Calculated properties

Task: estimate the r2SCAN+rVV10 result for the CoSi₂(001)/Pca2_1-Hf₀.₅Zr₀.₅O₂(001)/CoSi₂(001) junction in short circuit with Si termination of both electrodes (8 cation planes thick, ordered alloy, fluorite-type CoSi2 strained to fit the film, abrupt single-domain model, polarization counted from cubic fluorite, with 1/2 O removed for each outermost cation at its top interface, polarized toward the top interface, planes counted from the interface that the polarization points away from) (remark: not checked against measurements; the electrode is strained by up to 5.1%).
Answer: out-of-plane polar shift between the cation and anion sublattices at cation layer 2 0.28 angstrom, out-of-plane polar shift between the cation and anion sublattices at cation layer 3 0.28 angstrom, out-of-plane polar shift between the cation and anion sublattices at cation layer 4 0.28 angstrom, out-of-plane polar shift between the cation and anion sublattices at cation layer 5 0.28 angstrom, out-of-plane polar shift between the cation and anion sublattices at cation layer 6 0.29 angstrom and out-of-plane polar shift between the cation and anion sublattices at cation layer 7 0.28 angstrom

Task: estimate the r2SCAN+rVV10 result for a shorted capacitor of polar (Pca21) HfO2 (001) between Ir(110) electrodes (8 cation planes thick, fcc Ir strained to fit the film, abrupt single-domain model, polarization counted from cubic fluorite, polarized from bottom to top, with one O moved from the film's outermost layer into the electrode at the top interface, one per 79 Å², neutral cell, planes counted from the interface that the polarization points away from) (remark: not checked against measurements; an electrode reconstructed; the defect may be spread over several sites).
Answer: out-of-plane polar shift between the cation and anion sublattices at cation layer 2 0.30 angstrom, out-of-plane polar shift between the cation and anion sublattices at cation layer 3 0.30 angstrom, out-of-plane polar shift between the cation and anion sublattices at cation layer 4 0.30 angstrom, out-of-plane polar shift between the cation and anion sublattices at cation layer 5 0.31 angstrom, out-of-plane polar shift between the cation and anion sublattices at cation layer 6 0.31 angstrom and out-of-plane polar shift between the cation and anion sublattices at cation layer 7 0.33 angstrom

Q: What does r2SCAN+rVV10 give for a ferroelectric Pca2_1 Hf₀.₅Zr₀.₅O₂(001) film sandwiched between Mo(110) electrodes under short-circuit conditions (8 cation planes thick, ordered alloy, bcc Mo strained to fit the film, abrupt single-domain model, polarization counted from cubic fluorite, polarized from bottom to top, with one O vacancy between cation planes 7 and 8 from the bottom, on a site that is threefold in the bulk, one per 79 Å², neutral cell, planes counted from the interface that the polarization points away from) (remark: not checked against measurements)?
A: The out-of-plane polar shift between the cation and anion sublattices at cation layer 2 is 0.26 angstrom, the out-of-plane polar shift between the cation and anion sublattices at cation layer 3 is 0.28 angstrom, the out-of-plane polar shift between the cation and anion sublattices at cation layer 4 is 0.28 angstrom, the out-of-plane polar shift between the cation and anion sublattices at cation layer 5 is 0.28 angstrom, the out-of-plane polar shift between the cation and anion sublattices at cation layer 6 is 0.29 angstrom and the out-of-plane polar shift between the cation and anion sublattices at cation layer 7 is 0.28 angstrom.